r²SCAN gives CuGaSTe in I2<sub>1</sub>2<sub>1</sub>2<sub>1</sub> (on the lattice of CuAlSTe) an average distance from each atom to its closest neighbor of 2.392 Å and a mean distance d<sub>avg</sub> of the 4 nearest atoms from the Ga site of 2.470 Å.
GGA-PBEsol predicts that InGa5BP7 in R3m has a ΔE<sub>f</sub> of -0.24 eV per atom.